According to PBE, Al₅YN₆ in P3m1 has a hole effective mass (harmonic mean over directions) of 0.934 m_e. At the WC level, Ga₂CS in R3m shows a hole effective mass (harmonic mean over directions) of 0.279 m_e. At the PBEsol level, caesium silver indium chloride double perovskite (+1.5% biaxial strain in the (001) plane) (remark: doubtful) shows a hole effective mass (harmonic mean over directions) of 0.686 m_e. According to LDA, InScO₃ in P6₃/mmc has a hole effective mass (harmonic mean over directions) of 1.373 m_e. At the r2SCAN level, PbWO5 in Pm shows a hole effective mass (harmonic mean over directions) of 1.933 m_e. According to SCAN, GaInSc₂Cd₂O₈ in C2/m (-3% biaxial strain in the (010) plane) (remark: doubtful) has a hole effective mass (harmonic mean over directions) of 1.406 m_e. According to GFN1-xTB (tight binding), GeSi2N4 in Pm (-1.2% biaxial strain in the (100) plane) has a hole effective mass (harmonic mean over directions) of 2.053 m_e, an E_strained − E_unstrained of 3.184 meV/atom and a mean in-plane stress σ_∥ (positive = tensile) of -3.641 GPa. At the PBEsol level, Zn₂As₂O₇ (zinc pyroarsenate) in C2/m (+2% biaxial strain in the (010) plane, other dimensions held) shows a hole effective mass (harmonic mean over directions) of 1.916 m_e, an E_strained − E_unstrained of 7.445 meV/atom and a mean in-plane stress σ_∥ (positive = tensile) of 5.216 GPa. At the PBE+D3(BJ) level, W2S3Se in P3m1 (+1% uniaxial strain along [11-20]) shows a hole effective mass (harmonic mean over directions) of 0.662 m_e, an E_strained − E_unstrained of 1.194 meV/atom and a uniaxial stress (tension positive) of 2.199 GPa. According to PBEsol, NaLiS2 in P3m1 (+1.5% biaxial strain in the (0001) plane, other dimensions held) (remark: doubtful: the differences between the cells may be largely numerical noise or rounding) has a hole effective mass (harmonic mean over directions) of 1.341 m_e. According to PBEsol, 4H-elemental silicon in P6₃/mmc (+2% biaxial strain in the (11-20) plane) (remark: doubtful: the gap is so narrow that the bands may be inverted) has a hole effective mass (harmonic mean over directions) of 0.267 m_e. Experiment gives unstrained Si (phase not stated) a hole mass of 0.16 m_e (smallest effective mass). At the rev-vdW-DF2 level, Ge₂SSe in Cc shows a hole effective mass (harmonic mean over directions) of 0.429 m_e and a ΔE relative to the Pmn21 configuration of -0.867 meV/atom. According to PBEsol, ZrHfSc₄Ba₂O₁₂ in Pm has a hole effective mass (harmonic mean over directions) of 1.512 m_e. According to PW91, cubic SrTiO3 in Pm-3m (at 1.5 GPa) (remark: doubtful) has a hole effective mass (harmonic mean over directions) of 1.115 m_e. At the PBE level, AlGa₃N₄ in Pm shows a hole effective mass (harmonic mean over directions) of 0.558 m_e. At the r2SCAN level, WNa₃N₃ in Cc (+1% biaxial strain in the (010) plane) (remark: doubtful) shows a hole effective mass (harmonic mean over directions) of 3.166 m_e. According to r²SCAN+rVV10, RuO₄ (ruthenium tetraoxide) in C2/c (remark: doubtful) has a hole effective mass (harmonic mean over directions) of 2.372 m_e. According to PBE, InSc₅N₆ in C2/m has a hole effective mass (harmonic mean over directions) of 0.512 m_e. According to vdW-DF, MoWS₄ in P6̄m2 (+2.4% biaxial strain in the (0001) plane) has a hole effective mass (harmonic mean over directions) of 0.747 m_e, an E_strained − E_unstrained of 17.09 meV/atom and a mean in-plane stress σ_∥ (positive = tensile) of 5.558 GPa. At the r2SCAN level, AlZnInO4 in R3m (on the lattice of ScZnInO4) (remark: doubtful) shows a hole effective mass (harmonic mean over directions) of 3.275 m_e. According to revPBE, LaLuO₃ (lanthanum lutetium oxide) in P3m1 (remark: doubtful) has a hole effective mass (harmonic mean over directions) of 1.205 m_e. At the PBEsol level, ZrHf₃O₈ in P4̄2m (remark: doubtful) shows a hole effective mass (harmonic mean over directions) of 1.691 m_e. At the AM05 level, K2AgVTe4 in Fddd shows a hole effective mass (harmonic mean over directions) of 0.806 m_e. At the GLLB-SC level, hexagonal GaInO₃ in P6₃/mmc (-1.5% biaxial strain in the (11-20) plane) (remark: doubtful) shows a hole effective mass (harmonic mean over directions) of 1.677 m_e. At the PBE level, CSn3O8 in R3m shows a hole effective mass (harmonic mean over directions) of 4.064 m_e. At the PBEsol level, HfGeO4 in I-4m2 shows a hole effective mass (harmonic mean over directions) of 3.937 m_e. According to PBEsol, SnGe₃Si₂N₈ in Pm (remark: doubtful) has a hole effective mass (harmonic mean over directions) of 1.835 m_e. At the PBE level, Sn₂CaSrO₆ in Fm3̄m (at 7.5 GPa) (remark: doubtful) shows a hole effective mass (harmonic mean over directions) of 0.986 m_e. At the PBEsol level, MoW₃Se₈ in P6̄m2 (on the lattice of W3MoS8) shows a hole effective mass (harmonic mean over directions) of 0.919 m_e. At the GFN1-xTB (tight binding) level, SiGe in P3̄m1 shows a hole effective mass (harmonic mean over directions) of 0.244 m_e. At the PBEsol level, ZnSiO₃ (zinc metasilicate) in Imm2 (started as Imm2) shows a hole effective mass (harmonic mean over directions) of 0.973 m_e, a VRH shear modulus G of 92.76 GPa, an aggregate Young's modulus Y (VRH) of 243.0 GPa, a Poisson's ratio (Voigt–Reuss–Hill average) of 0.310 and a longitudinal wave velocity of the polycrystalline aggregate of 7.911 km s⁻¹. At the r2SCAN level, In₃AlSc₂N₆ in C2/m shows a hole effective mass (harmonic mean over directions) of 0.495 m_e.